Crystal & Symmetry & Case & Theory & Remark & Result \\
\hline
La2MoO5 & I4/m & Nb substituting for Mo, 1 in 4 & r2SCAN & - & largest on-site spin moment 0.370 μB \\
Ca$_3$In$_3$Sn$_2$ (1 1 0) & No. 63 & t$_{film}$ = 8.7 Å & r²SCAN+D3(BJ) & doubtful: it includes the strain energy of another functional's geometry & surface energy per unit area 0.9 J/m2 \\
IrNi$_4$ & No. 87 & - & PBEsol & - & density of states N(E) averaged over approximately E$_F$ ± 0.2 eV 1.725 states/eV per atom; DOS spin polarization near E$_F$ 0.16 %; Voigt–Reuss–Hill shear modulus 112.2 GPa; E$_{Hill}$ 293.1 GPa; elastic tensor component C$_{11}$ 371.6 GPa; elastic tensor component C$_{12}$ 185.3 GPa \\
In$_3$Ga$_2$PSb$_4$ & No. 160 & - & PBEsol & - & density of states N(E) averaged over approximately E$_F$ ± 0.4 eV 0.109 states/eV per atom \\
Pd$_9$NiIn$_2$ & No. 123 & Fe on the Pd site (Fe$_{Pd}$) (site 3 of 4), 1/18 substitution & PBEsol & - & density of states N(E) averaged over approximately E$_F$ ± 0.4 eV 1.066 states/eV per atom; largest on-site spin moment 3.087 μB \\
ScTi3 & Pmmn & neutral Sc-on-Ti antisite (site 1 of 2), 32-atom cell & vdW-DF & - & density of states N(E) averaged over approximately E$_F$ ± 0.4 eV 1.297 states/eV per atom \\
Mn$_2$Co$_3$CuNi$_2$ & No. 69 & - & BEEF-vdW & doubtful & formation energy from the elements 0.0 eV per atom \\
Tl$_3$OAt (11-20) & No. 194 & t$_{film}$ = 10.8 Å & HSE06 & - & surface energy per unit area 0.1 J/m2 \\
Mn$_3$Co (1 1 0) & No. 123 & t$_{film}$ = 7.9 Å & MEAM (force field) & - & surface energy per unit area 1.5 J/m2 \\
SnSi$_5$C$_3$Ge$_3$ & No. 25 & As on the C site (As$_{C}$) (site 1 of 3), 1/12 substitution & PBEsol & - & density of states N(E) averaged over approximately E$_F$ ± 0.4 eV 0.129 states/eV per atom \\
A15 Nb$_3$Pt & No. 223 & - & PBEsol & - & density of states N(E) averaged over approximately E$_F$ ± 0.4 eV 1.093 states/eV per atom \\
AuGa (1 1 0) & No. 62 & t$_{film}$ = 7.8 Å & PBEsol & doubtful & density of states N(E) averaged over approximately E$_F$ ± 0.2 eV 0.303 states/eV per atom \\
Mn$_6$B$_2$Si & No. 71 & neutral missing B atom (v$_{B}$) (10-fold site), simulation box of 36 atoms & HSE06 & - & density of states N(E) averaged over approximately E$_F$ ± 0.4 eV 0.297 states/eV per atom; DOS spin polarization near E$_F$ -17.45 %; total spin moment per cell 68.27 μB; largest on-site spin moment 3.146 μB \\
Pd$_3$AgCu$_2$ (10-10) & No. 164 & t$_{film}$ = 9.4 Å & TM & - & density of states N(E) averaged over approximately E$_F$ ± 0.2 eV 0.602 states/eV per atom \\
Mo$_3$S$_3$Se$_2$Te & No. 156 & neutral missing Mo atom (v$_{Mo}$) (next to 6 S), simulation box of 36 atoms & rVV10 & doubtful: the moment doesn't fit the electron count, so bands are partly filled on this k-mesh & total spin moment per cell 1.731 μB; largest on-site spin moment 0.269 μB \\
HfTiS$_2$Se$_2$ & No. 6 & - & HSE06+D3 & - & computed band gap 0.5 eV \\
TaNbO$_5$ (0 1 0) & No. 11 & t$_{film}$ = 3.8 Å & r2SCAN & - & electron affinity (EA) 3.9 eV \\
LaAuGa$_2$Al$_4$ & No. 123 & - & PBEsol & - & formation energy from the elements -0.5 eV per atom \\
SrZrPd$_2$ & No. 123 & - & MACE-MPA-0 (machine-learned potential) & - & atomic volume 22 Å³/atom \\
barium metavanadate (BaV$_2$O$_6$) & No. 12 & neutral missing vanadium atom (Va$_{V}$), simulation box of 27 atoms & PBEsol & - & largest displacement of a host atom 1.040 Å \\
Au$_3$Ag$_7$Zn & No. 143 & neutral Zn-on-Ag antisite (Zn$_{Ag}$) (next to 9 Ag and 3 Au), simulation box of 33 atoms & LDA & doubtful & density of states N(E) averaged over approximately E$_F$ ± 0.4 eV 0.258 states/eV per atom \\
Y$_3$Rh$_3$In$_2$ & No. 193 & neutral In-on-Rh antisite (In$_{Rh}$), simulation box of 32 atoms & r2SCAN & - & mean outward relaxation of the nearest neighbours around the defect 0.070 Å; largest displacement of a host atom 0.271 Å \\
Ag$_5$Cu (0 1 0) & No. 38 & t$_{film}$ = 7.0 Å & r2SCAN & - & average nearest-neighbor distance ⟨d$_{NN}$⟩ 2.688 Å; height difference between the highest and lowest nuclei in the film 5.716 Å; separation of the closest pair of atoms 2.415 Å \\
Ag2In & P-62m & - & r2SCAN & - & a 8.121 Å; c 2.997 Å \\
Pd$_3$Au$_{12}$In & No. 123 & neutral Au interstitial (Au$_{i}$), simulation box of 32 atoms & r2SCAN & - & largest displacement of a host atom 1.457 Å \\
Ba$_2$LaNbO$_6$ & No. 12 & S on the O site (S$_{O}$) (5-fold site), 1/24 substitution & SOGGA & doubtful: it includes the strain energy of another functional's geometry & substitution energy E$_{sub}$ 3.0 eV \\
Cs$_2$Ga$_3$ (1 0 1) & No. 139 & t$_{film}$ = 5.8 Å & r2SCAN & - & E$_{vac}$ − E$_{VBM}$ 1.5 eV \\
nickel monoaluminide (NiAl) & No. 164 & neutral missing Ni atom (v$_{Ni}$) (next to 12 Ni), simulation box of 54 atoms & PBEsol & - & density of states N(E) averaged over approximately E$_F$ ± 0.4 eV 1.013 states/eV per atom; DOS spin polarization near E$_F$ -24.42 %; total spin moment per cell 6.643 μB; largest on-site spin moment 0.504 μB \\
VMo4 & C2/m & (010) surface, 4.4 Å film & r²SCAN+SOC & - & density of states N(E) averaged over approximately E$_F$ ± 0.2 eV 1.130 states/eV per atom \\
CoAlGe & P4/nmm & Sn substituting for Ge, 1 in 8 & r2SCAN & - & density of states N(E) averaged over approximately E$_F$ ± 0.4 eV 0.359 states/eV per atom; DOS spin polarization near E$_F$ 15.68 %; total spin moment per cell 4.696 μB; largest on-site spin moment 0.700 μB \\
Ca2Pd7GaP3 & I-4m2 & neutral Ca-on-Pd antisite (site 3 of 4), 26-atom cell, from the pure elements & TM & doubtful: it includes the strain energy of another functional's geometry & formation energy E$_f$ 0.7 eV \\
YZr$_4$O$_9$ & No. 1 & neutral missing O atom (v$_{O}$) (site 9 of 9), supercell size: 28 atoms, reference: pure elements & HSE06 & doubtful: it includes the strain energy of another functional's geometry & formation energy E$_f$ 5.4 eV \\